Crystal & Theory & Remark & n-SBH [eV] & p-SBH [eV] \\
\hline
Mo$_{2}$C–AlGaAs$_{2}$(001) interface & r2SCAN with HSE06 band edges & this method failed a lab check: a barrier's change between two contacts on one III–V crystal; this method failed a lab check: a barrier's change between two nitrides or other such compounds on Si or Ge & 0.88 & 0.86 \\